Computed values

[RPBE ΔSCF on r²SCAN+rVV10 geometries] clean Ta(110), N atom (bonded to 2 C and Hf) of intact adsorbed HfCp(NMe2)3, at a coverage of 0.81/nm² (remark: its lab check passed, but had no case like this; partly dissociated, with a bond stretched by over 18%; the hole is probably overscreened in this small cell; a charge-transfer final state, so the main line may lie higher): N 1s binding energy (referenced to the Fermi level, calibrated to one measured line) = 398.25 eV
[HSE06 ΔSCF on r²SCAN+rVV10 geometries] adsorbate-free β-Si3N4(0001), N atom (bonded to 2 C and Si) of intact adsorbed SiH(NMe2)3, at a coverage of 0.67/nm² (remark: its lab check passed, but had no case like this; the surface is metastable, as it has a lower form; at best metastable, as a reacted form is lower): N 1s core-level binding energy (CLBE, from the surface's pre-adsorption vacuum level, aligned to one measured peak) = 404.82 eV, N 1s core-level shift with respect to the substrate line = 2.16 eV
[r²SCAN ΔSCF on r²SCAN+rVV10 geometries] hydroxylated anatase TiO2(001), with 4.7 terminal OH per nm², N atom (bonded to C and N, and to Ti of the surface) of intact adsorbed 1,2,4-triazole, coverage 0.78 per nm² (remark: the real surface's full reconstruction is left out): N 1s core-level binding energy (CLBE, from the surface's pre-adsorption vacuum level, aligned to one measured peak) = 405.76 eV
[PBEsol ΔSCF on r²SCAN+rVV10 geometries] hydroxylated monoclinic ZrO2(-111), with 4.5 bridging OH per nm², N atom (in C2H6NZr; bonded to 2 C and Zr) of the adsorbed product of the step O-H* + (O)2Zr(NMe2)2* → (O)3Zr(NMe2)* + HNMe2 (earlier: Zr(NMe2)4 binds at O-H and loses NMe2 as HNMe2, then the grafted group loses NMe2 as HNMe2 to another O-H), coverage 0.75 per nm² (remark: its lab check passed, but had no case like this; the product may have lower forms): N 1s core-level binding energy (CLBE, from the surface's pre-adsorption vacuum level, aligned to one measured peak) = 402.15 eV